Calculated properties

Compound & Symmetry & Case & Method & Remark & Result & experimental value \\
\hline
wurtzite MgO & - & (11-20) face, d$_{slab}$ = 8.3 Å & r²SCAN & - & electron affinity 2.1 eV & MgO (Fm-3m): electron affinity = 1 eV \\
3R-NbS$_2$ & - & nanosheet, 3 layers thick & optB88-vdW & - & density of states within about 0.2 eV of the Fermi level 0.872 states/eV per atom & - \\
MgRuSn$_4$ & No. 140 & neutral magnesium vacancy defect (Vac$_\text{Mg}$), 24-atom supercell & GGA-PBE & - & mean outward shift of the defect site's first shell of neighbours -0.070 Å; largest shift of a host atom 0.114 Å & - \\
AgCuIn$_4$ & No. 97 & (100) face, d$_{slab}$ = 13.7 Å & GGA-PBE & - & work function 3.9 eV & - \\
chalcopyrite Ga$_2$PAs & - & (110) face, d$_{slab}$ = 13.7 Å & GGA-PBEsol & - & mean distance to the nearest neighbour 2.367 Å; distance between the film's outermost nuclei 12.29 Å; shortest distance between two atoms 2.317 Å & - \\
TiSiC$_2$ & No. 160 & neutral interstitial titanium (Ti$_\text{i}$), 28-atom supercell & r²SCAN & doubtful: the moment doesn't fit the electron count, so bands are partly filled on this k-mesh & net spin moment of the cell 1.506 μB; largest spin moment on one atom 0.269 μB & - \\
Ga$_2$AsSb & No. 156 & (11-20) face, d$_{slab}$ = 10.6 Å & GGA-PBEsol & - & electron affinity 4.1 eV & - \\
SiGe7 & P-43m & - & GGA-PBE & - & bulk modulus 55 GPa & - \\
Y$_2$TaNbO$_8$ & No. 3 & - & MACE-MPA-0 (machine-learned potential) & - & transverse speed of sound in a polycrystal 3.124 km/s; elastic Debye temperature 445.5 K & - \\
Si$_2$CGe & No. 160 & - & BLYP & - & density of states at the Fermi level 0.223 states/eV per atom; mean Fermi velocity 7.786 10⁵ m/s & - \\
Pt$_2$GeSi & No. 51 & (100) face, d$_{slab}$ = 7.5 Å & PET-MAD-S 1.6 (machine-learned potential) & - & surface energy 0.6 J/m² & - \\
InGaS$_2$ & No. 160 & nanosheet, 2 layers thick & PBE+D3(BJ) & - & electron effective mass 0.21 electron masses & - \\
zabuyelite (Li$_2$CO$_3$) & No. 15 & (001) face, d$_{slab}$ = 5.6 Å & optB88-vdW & doubtful: it includes the strain energy of another functional's geometry & surface energy 0.4 J/m² & - \\
Rb$_2$SiF$_6$ & No. 225 & (110) face, d$_{slab}$ = 6.1 Å & HSE06@PBE & - & electron affinity 1.2 eV & - \\
1T-TiS$_2$ & No. 164 & neutral sulfur vacancy defect (Vac$_\text{S}$), 27-atom supercell & r²SCAN+D3(BJ) & doubtful & density of states within about 0.4 eV of the Fermi level 0.348 states/eV per atom & - \\
HfZrN$_2$ & No. 187 & (11-20) face, d$_{slab}$ = 7.9 Å & optB88-vdW & - & work function 4.0 eV & - \\